Formula	Space group	System	Theory	Remark	Result	experiment
Cu(O2)(SeO3)	P2_1/c	-	r2SCAN meta-GGA	-	theoretical band gap Eg 1.3 eV	-
Ag3RhF7 (silver rhodium fluoride)	Cm	-	r2SCAN meta-GGA	-	cell volume per atom 14 Å³ per atom	-
Ba-Ag-Zn compound Ba3Ag3Zn8	Immm	-	r2SCAN meta-GGA	-	Fermi-level density of states 0.53 per eV per atom	-
elemental phosphorus	P2/m	-	HSE06 hybrid DFT	-	theoretical direct band gap 0.78 eV; theoretical Eg^SOC 0.53 eV; theoretical lowest direct bandgap including spin-orbit interaction 0.78 eV	P (A17, Cmce): band gap = 0.3 eV; P (black phosphorus): band gap = 0.3 eV (layered)
NiPdPt2O6 (nickel palladium platinum oxide)	Cmmm	-	r2SCAN+U	-	Ni-site μ_spin magnitude (incl. SOC) 1.73 μ_B	-
InSnO2 (indium tin oxide)	R-3m	-	r2SCAN meta-GGA	-	density of states at the Fermi energy including spin-orbit interaction 0.12 per eV per atom	-
Pd13B2 (palladium boride)	P-1	-	r2SCAN meta-GGA	-	mean net atomic charge of Pd from Bader analysis -0.07 e; mean net atomic charge of B from Bader analysis 0.46 e	-
Sr2Rh4GaGe3 (strontium rhodium gallium germanide)	P-4m2	-	r2SCAN meta-GGA	-	product of resistivity and electron mean free path along the least favourable axis 32.3 ×10⁻¹⁶ Ω m²	-
Sc4SnCBi	Cmcm	-	r2SCAN meta-GGA	-	magnitude of CQ(Bi) 116 MHz; maximum bismuth nuclear quadrupole resonance (NQR) frequency 19.2 MHz	-
Sr2ZrGeS5	Cmc21	-	r2SCAN + SOC	-	spin splitting of the valence band 0.00 meV; spin splitting of the conduction band 0.00 meV	-
Ca-Mg-Pt-Zn compound Ca2MgPt4Zn3	P-4m2	-	r2SCAN meta-GGA	-	ΔHf -0.8 eV per atom	-
Y5Sb3	P63/mcm	-	r2SCAN+rVV10	-	PDOS(EF) of yttrium 4d orbitals per eV per atom of Y 0.86; PDOS(EF) of antimony 5s orbitals per eV per atom of Sb 0.006; PDOS(EF) of antimony 5p orbitals per eV per atom of Sb 0.071	-
MgAs4 (magnesium arsenide)	P2_1/c	-	r2SCAN meta-GGA	-	B/G ratio 1.62; longitudinal sound velocity 4.46 km s⁻¹; speed of sound (transverse waves) 2.60 km s⁻¹; mean sound speed 2.88 km s⁻¹; θD 300 K; glass limit of κ_lat 0.66 W m-1 K-1	-
RbMoO(PO4)Cl	P4/nmm	-	r2SCAN+U	-	m* of holes parallel to the (001) plane 4.4 m0	-
Sr-Ir-Ga compound SrIrGa3	I4mm	-	r2SCAN meta-GGA	-	mean net atomic charge of Sr from Bader analysis 1.40 e; mean net atomic charge of Ir from Bader analysis -1.44 e; mean net atomic charge of Ga from Bader analysis 0.01 e	-
BT2	C2/m	-	r2SCAN shifted to the HSE06 gap	-	optical absorption edge at 1 μm⁻¹ (direct transitions only) 3.97 eV; theoretical E_onset − Eg 0.59 eV; optical absorption edge at 10 μm⁻¹ (direct transitions only) 4.48 eV; direct absorption coefficient at 589 nm 0.00 per μm; maximum theoretical PV efficiency for a 0.5-micrometer-thick absorber (direct absorption only) 0.0 %	-
Mg-Pt-Ga compound MgPt2Ga	P4/mmm	-	r2SCAN meta-GGA	metallic, and in good metals electrons carry most of the heat	electronic thermal conductivity LσT at 300 K (Wiedemann–Franz) 120 W m-1 K-1; B/G ratio 2.30; longitudinal sound velocity 4.48 km s⁻¹; speed of sound (transverse waves) 2.35 km s⁻¹; mean sound speed 2.63 km s⁻¹; θD 318 K; glass limit of κ_lat 0.84 W m-1 K-1	-
Ho(NO3)3	P2_1/c	-	r2SCAN+rVV10	-	minimum nitrogen–oxygen bond distance d_min 1.22 Å; minimum holmium–oxygen bond distance d_min 2.30 Å	-
Cu4Ag3Au2	C2/m	-	r2SCAN meta-GGA	-	interband ε2 at 0.5 eV 68; interband ε2 at 0.75 eV 25; interband ε2 at 1 eV 9.2; interband ε2 at 1.25 eV 4.4; interband ε2 at 1.5 eV 2.4; interband ε2 at 2 eV 4.8	-
Rb2NpPuSe4 (rubidium neptunium plutonium selenide)	P2/m	-	r2SCAN+rVV10	-	cell volume per atom 32 Å³ per atom	-
Ag3NpS4 (silver neptunium sulfide)	P2/c	Np-237 Mossbauer data	r2SCAN meta-GGA	-	Np Mössbauer shift δ (w.r.t. NpAl2) -3 mm/s	-
C12H18	P-1	-	r2SCAN+rVV10	-	B/G ratio 2.03; longitudinal sound velocity 4.21 km s⁻¹; speed of sound (transverse waves) 2.29 km s⁻¹; mean sound speed 2.56 km s⁻¹; θD 388 K; glass limit of κ_lat 1.3 W m-1 K-1	-
RbMnBrCl2	R-3m	-	r2SCAN+U+rVV10	-	total magnetic moment per atom 0.0 Bohr magnetons per atom	-
NiFe(BO3)2	R-3	-	r2SCAN+U	-	volume dependence of the magnetic moment, ∂ln m/∂ln V 0.40; bulk modulus B 160 GPa	-